4H-SiC [P6<sub>3</sub>mc, no. 186], hydrogen-silicon pair (H<sub>i</sub>–Si<sub>C</sub>), 4H polytype, C(h) site, q = 0, S = 1/2, symmetry ~Cs; PBEsol on HSE06 geometries (remark: this charge is never the stable one); net unpaired spin on all carbon atoms combined: 0.25 electrons; net unpaired spin on all hydrogen atoms combined: 0.23 electrons; net unpaired spin on all silicon atoms combined: 0.52 electrons